We ran HSE06 (relaxed in HSE06) on interstitial H in amorphous Ga-Zn oxide (Ga:Zn = 1:1) (remark: a learned potential made the glass; the activation energy is too high, to judge by measurements) and found that its std. dev. over samples of the long-range hopping barrier from the deepest site, charge +1 is 0.07 eV.

We ran HSE06 (relaxed in HSE06) on H_i defect in amorphous In-Zn oxide, cation ratio In:Zn = 1:2 (remark: a learned potential made the glass; the activation energy is too high, to judge by measurements) and found that its std. dev. over samples of the long-range hopping barrier from the deepest site, charge +1 is 0.11 eV.

We ran DD-PBE0 on H interstitial in 4:1:1 (In:Ga:Zn) amorphous In-Ga-Zn oxide (remark: a learned potential made the glass; the activation energy is too high, to judge by measurements) and found that its std. dev. over samples of the long-range hopping barrier from the deepest site, charge +1 is 0.23 eV.

We ran DD-PBE0 on V_O defect in amorphous InGaZnO4 with a low density of 4.75 g/cm³ (remark: a learned potential made the glass; not checked against measurements) and found that its std. dev. over samples of the long-range hopping barrier from the deepest site, charge +2 is 0.19 eV.

When an O vacancy in amorphous In-Ga-Zn oxide (In:Ga:Zn = 3:1:1) is calculated with HSE06 (relaxed in HSE06) (remark: a learned potential made the glass; not checked against measurements), the std. dev. over samples of the long-range hopping barrier from the deepest site, charge +2 is 0.36 eV.

We ran hybrid DFT (HSE06) on H interstitial in 2:1:2 (In:Ga:Zn) amorphous In-Ga-Zn oxide (remark: a learned potential made the glass; the activation energy is too high, to judge by measurements) and found that its std. dev. over samples of the long-range hopping barrier from the deepest site, charge +1 is 0.15 eV.

When oxygen vacancy in amorphous In–Ga–Zn–O (In:Ga:Zn = 3:2:1) is calculated with HSE06 (relaxed in HSE06) (remark: a learned potential made the glass; not checked against measurements), the std. dev. over samples of the long-range hopping barrier from the deepest site, charge +2 is 0.16 eV.

We ran DD-PBE0 on H_i defect in amorphous In-Zn oxide, cation ratio In:Zn = 1:1 (remark: a learned potential made the glass; the activation energy is too high, to judge by measurements) and found that its std. dev. over samples of the long-range hopping barrier from the deepest site, charge +1 is 0.13 eV.

When an O vacancy in amorphous In-Ga-Zn oxide (In:Ga:Zn = 1:3:2) is calculated with hybrid DFT (HSE06) (remark: a learned potential made the glass; not checked against measurements), the std. dev. over samples of the long-range hopping barrier from the deepest site, charge +2 is 0.20 eV.

When O vacancy in amorphous In–Ga–O with a cation ratio In:Ga of 2:1 is calculated with HSE06 (relaxed in HSE06) (remark: a learned potential made the glass; not checked against measurements), the std. dev. over samples of the long-range hopping barrier from the deepest site, charge +2 is 0.18 eV.

When oxygen vacancy in amorphous In–Ga–Zn–O (In:Ga:Zn = 3:1:2) is calculated with DD-PBE0 (remark: a learned potential made the glass; not checked against measurements), the std. dev. over samples of the long-range hopping barrier from the deepest site, charge +2 is 0.23 eV.

We ran DD-PBE0 on an O vacancy in amorphous In-Ga-Zn oxide (In:Ga:Zn = 5:1:6) (remark: a learned potential made the glass; not checked against measurements) and found that its std. dev. over samples of the long-range hopping barrier from the deepest site, charge +2 is 0.19 eV.